{"compound": "SrB5C", "space_group": "P4mm", "method": "r²SCAN", "density [g/cm³]": 3.71, "energy above competing phases [meV/atom]": 154, "cohesive energy [eV/atom]": 6.08, "states at Fermi level [per eV per atom]": 0.11}
{"compound": "Be6GeO8", "space_group": "I-42m", "method": "r²SCAN", "density [g/cm³]": 3.62, "energy above competing phases [meV/atom]": 64, "cohesive energy [eV/atom]": 5.98}